Computed values

* O vacancy near the interface of an amorphous Al₂O₃ layer on a WSe₂ monolayer, z = 2.1 Å into a-Al₂O₃ (z = 0 at interface 2), bonding neighbors: 3 Al: HSE06+D3(BJ) (remark: one site in one model; not converged with the cell's size; a lower structure may be missing; this method missed its lab check) U_eff = E(q+1) + E(q−1) − 2E(q) at q = +1 -1.03 eV
* H interstitial near the o-HfO₂(100)/a-Al₂O₃ interface, 1.5 Å into the orthorhombic HfO2 from interface 1, bonded to 1 Hf + 1 O at charge +1, bonded to 2 Hf at charge -1: TASK (remark: one site in one model; the H stays a proton, with its electrons on the stack's own atoms; the same calculation in HSE06 missed its lab check) U_eff = E(q+1) + E(q−1) − 2E(q) at q = 0 -3.31 eV
* an O vacancy near the interface of amorphous La2O3 on amorphous HfO2, 2.3 Å into the amorphous La2O3 from interface 1, at a site bonded to 4 La: r2SCAN (remark: one site in one model; a lower electronic state wasn't relaxed; not converged with the cell's size; the same calculation in HSE06 missed its lab check) U_eff = E(q+1) + E(q−1) − 2E(q) at q = -1 0.47 eV
* an As vacancy near the interface of Al2O3 on In-terminated InAs(001), 8.2 Å into the InAs from interface 2, the lower cation-terminated (001) face of InAs against Al2O3, at a site bonded to 4 In: HSE06 (remark: one site in one model; includes a wider rearrangement of the stack; a charge may be bound only by the small cell; this method missed its lab check) U_eff = E(q+1) + E(q−1) − 2E(q) at q = -2 0.09 eV
* near-interface oxygen interstitial in SiO₂/4H-SiC(11̄00), 0.0 Å into the 4H-SiC from interface 2, bonded to 2 Si at charge +1, bonded to 2 Si at charge -2: HSE06 (remark: one site in one model; its rebonding leaves an atom further out short of a bond; the defect moves or rebonds away from this site; its depth differs with its charge; this method missed its lab check) U_eff = E(q+1) + E(q−1) − 2E(q) at q = 0 3.62 eV, U_eff = E(q+1) + E(q−1) − 2E(q) at q = -1 -1.70 eV
* regular N atom (as a self-trapping site) near the interface of SiO2 on Si3N4, z = 3.1 Å into a-Si₃N₄ (z = 0 at interface 1), bonding neighbors: 3 Si: HISS (remark: one site in one model; the same calculation in HSE06 missed its lab check) U_eff = E(q+1) + E(q−1) − 2E(q) at q = -1 0.59 eV
* interstitial O near the interface of SiO2 on the polar faces of GaN, 6.2 Å into the amorphous SiO2 from interface 1, the Ga face, (0001), of GaN against SiO2, bonded to 1 O + 1 Si at charge +1, bonded to 1 Ga + 1 Si at charge -2: TASK (remark: one site in one model; its depth differs with its charge; the same calculation in HSE06 missed its lab check) U_eff = E(q+1) + E(q−1) − 2E(q) at q = 0 0.36 eV, U_eff = E(q+1) + E(q−1) − 2E(q) at q = -1 1.90 eV
* interstitial oxygen near the interface between amorphous ZrO₂ and the underlying amorphous Al₂O₃, in a-Al₂O₃, 1.5 Å from interface 1, bonded to 1 Al + 3 Zr for q = +2 and 3 Al + 1 Zr for q = -2: HISS (remark: one site in one model; the defect moves or rebonds away from this site; its depth differs with its charge; the same calculation in HSE06 missed its lab check) U_eff = E(q+1) + E(q−1) − 2E(q) at q = +1 -0.89 eV